cleavage of SiICH2CHCH2* into CH2CHCH2* and SiI* on IrSi(011) terminated by Si (axis convention b < a < c) by harmonic transition-state theory on rev-vdW-DF2 (remark: this method missed its lab check on barriers) -> decadic logarithm of the forward rate coefficient in s⁻¹ at 200 °C 3.3, decadic logarithm of the forward rate coefficient in s⁻¹ at 300 °C 5.2, decadic logarithm of the forward rate coefficient in s⁻¹ at 400 °C 6.4
SiF3I(ads) → SiF3(ads) + I(ads) on Si-terminated RhSi(011) (MnP type, axes b < a < c) by RPBE//rev-vdW-DF2 (remark: not checked against measurements) -> ΔEr (each adsorbed species calculated separately) -0.92 eV
Co solute at the Σ13(320)[001] symmetric tilt grain boundary of fcc Cu, number of solute atoms per unit GB area = 1.45 nm⁻² by r2SCAN (remark: this method missed its lab check; the solute's site lies off the boundary plane) -> strongest-binding-site segregation energy, relative to the most stable site in bulk Cu (negative if bound) -0.01 eV
gas-phase dissociative electron attachment e⁻ + n-C4F9 → CF3CF2CF2CF⁻ + F, parent molecule: nonafluorobutyl radical by PBE0-D3(BJ)//ωB97X-D3(BJ) (remark: not checked against measurements) -> thermochemical threshold at 0 K 2.76 eV